| Crystal | Symmetry | Theory | Remark | ε∞ (isotropic average) | Polarization-averaged long-wavelength refractive index |
|---|---|---|---|---|---|
| MgPbSSe | No. 160 | DFT-PBEsol | doubtful | 10.11 | 3.180 |
| BiGa₂AlN₄ | No. 82 | DFT-PBEsol | doubtful | 8.496 | 2.915 |